Computed values

r2SCAN shifted to the HSE06 gap gives RbTl2PaF8 (I-4m2) a n_o(589 nm) of 1.70 and a refractive index along the c axis at 589 nm of 1.69.
r2SCAN+U shifted to the HSE06 gap gives RbSr2Cr2F11 (rubidium strontium chromium fluoride) (I4/mmm) a n_o(589 nm) of 1.49 and a refractive index along the c axis at 589 nm of 1.48.
r2SCAN+rVV10 shifted to the HSE06 gap gives Ba2Bi2O2Te3 (C2/m) a refractive index along the c axis at 589 nm of 2.75, a refractive index along a* (λ = 589 nm) of 5.43 and an index of refraction for b-polarized light (589 nm) of 7.06.
r2SCAN+rVV10 shifted to the HSE06 gap gives K3Dy3US8 (potassium dysprosium uranium sulfide) (R-3m) a n_o(589 nm) of 2.19 and a refractive index along the c axis at 589 nm of 2.02.
r2SCAN+rVV10 shifted to the HSE06 gap gives Rb2NbCl6 (rubidium niobium chloride) (I4/mmm) a n_o(589 nm) of 1.86 and a refractive index along the c axis at 589 nm of 1.91.
r2SCAN+rVV10 shifted to the HSE06 gap predicts that Cs3Bi7Se12 (cesium bismuth selenide) (Cm) has a n (λ = 589 nm, E at 26° to c) of 3.76, an index of refraction for b-polarized light (589 nm) of 4.55 and a real part of the refractive index at 589 nm with the electric field 44° off the a axis of 4.85.
r2SCAN+U+rVV10 shifted to the HSE06 gap predicts that CoF3 (cobalt trifluoride) (C2/m) has a n (λ = 589 nm, E at 44° to c) of 1.55, an index of refraction for b-polarized light (589 nm) of 1.65 and a real part of the refractive index at 589 nm with the electric field 26° off the a axis of 1.78. Experiment gives CoF3 (R-3c) a refractive index of 1.703 (at 589 nm, in the basal plane).
r2SCAN shifted to the HSE06 gap gives ZnBeSe2 (zinc beryllium selenide) (Cm) an index of refraction for b-polarized light (589 nm) of 2.48, a real part of the refractive index at 589 nm with the electric field 31° off the a axis of 2.51 and a n (λ = 589 nm, E at 58° to c) of 2.53.